First-principles data

SnN2 [Pa-3] was studied in DFT-PBEsol, where its theoretical E_g^dir equals 1.320 eV.

1T-titanium disulfide (shear strain of +2.4% between the [1-100] and [11-20] directions) was studied in MS-PBEl (remark: doubtful: the gap is so narrow that the bands may be crossed or inverted), where its theoretical E_g^dir equals 0.563 eV.

Within DFT-PBEsol, LaCa2S3 [P-3m1] is found to have an elastic modulus C33 of 110.7 GPa, an elastic modulus C44 of 56.51 GPa, a Poisson's ratio (Hill) of 0.245, a longitudinal wave velocity of the polycrystalline aggregate of 5.748 km/s, an isotropic aggregate V_S of 3.338 km/s and a θ_D from elastic constants of 387.7 K.

Within PET-OMAD-S (machine-learned potential), Al3Cu2Ba [P6/mmm] is found to have a polycrystalline shear modulus in the Voigt-Reuss-Hill approximation of 41.21 GPa, a Hill-averaged Young's modulus of 103.9 GPa, an elastic modulus C11 of 115.6 GPa, an elastic modulus C12 of 37.00 GPa, an elastic modulus C13 of 57.59 GPa and an elastic modulus C33 of 119.8 GPa.